Crystal	Symmetry	Case	Functional	Remark	Magnetic moment per atom [μB/atom]
UBi2	P4/nmm	(100) surface, 11.0 Å film	GGA-PBEsol	not the ground state	0.67
SnVHf2Se8	P2/m	freestanding sheet, 1L nanosheet	r2SCAN+rVV10	not the ground state	0.09
(1 0 0)-oriented Pb2U surface	Cmmm	6.7 Å slab	r²SCAN	-	0.66
(1 0 0)-oriented Fe2YGe2 surface	I4/mmm	7.9 Å slab	r²SCAN	-	0.87
CuEuOSe	P4/nmm	-	r²SCAN	-	1.54
(1 1 0)-oriented ZnCoRhTa surface	F-43m	4.2 Å slab	DFT-LDA	-	0.00
vanadium(III) oxyfluoride (VOF)	P41212	-	r²SCAN	-	0.67
dicalcium manganate (Ca2MnO4)	-	slab model of the (010) surface, around 14 Å in thickness, indices relative to the ordered structure's axes	HSE	-	0.43